Simulation summary

Q: What does HSE12s give for Al3Ba2 (P-1)?
A: The DOS near E_F (about ±0.4 eV) is 0.512 states/eV per atom.

Q: What does r2SCAN+D3(BJ) give for the point defect V_{Mg}^{0} (next to 4 Mg and 4 Sc) in ZnScMg2 (F-43m) (32-site supercell)?
A: The DOS near E_F (about ±0.4 eV) is 0.428 states/eV per atom.

Task: estimate the HSE03 result for the point defect Y_{Sc} in PdScSi (P31m) (1 out of 9).
Answer: DOS near E_F (about ±0.4 eV) 0.427 states/eV per atom

Q: What does SG4 give for O substituting for N in La3ZnN (R-3c) (1 in 6)?
A: The DOS near E_F (about ±0.4 eV) is 0.731 states/eV per atom.

Task: estimate the OFR2 result for Zr substituting for Al (6-fold site) in Cu2Al3 (P-3m1) (1 in 27).
Answer: DOS near E_F (about ±0.4 eV) 0.321 states/eV per atom

Q: What does HSE12s give for YRh3B2 (P6/mmm)?
A: The DOS near E_F (about ±0.4 eV) is 0.316 states/eV per atom.

Task: estimate the DFT-LDA result for a neutral Sb vacancy in Ga2AsSb (P21) (32-atom cell).
Answer: DOS near E_F (about ±0.4 eV) 0.388 states/eV per atom

Q: What does r2SCAN+rVV10 give for a neutral V vacancy in V2MoFe (P4/mmm) (32-atom cell)?
A: The DOS near E_F (about ±0.4 eV) is 0.679 states/eV per atom.